First-principles data

reaction Al(C2H5)(acac)* → Al(acac)* + C2H5* on Al/Cu-terminated θ-CuAl2(101), acac: acetylacetonate by harmonic transition-state theory on r2SCAN+rVV10//rev-vdW-DF2 (remark: the same calculation in rev-vdW-DF2 missed its lab check on barriers) => log10 of the forward rate constant in s⁻¹ (200 °C) 4.8, log10 of the forward rate constant in s⁻¹ (300 °C) 6.2, log10 of the forward rate constant in s⁻¹ (400 °C) 7.2, log10 of the backward rate constant in s⁻¹ (300 °C, per site at unit coverages) 9.6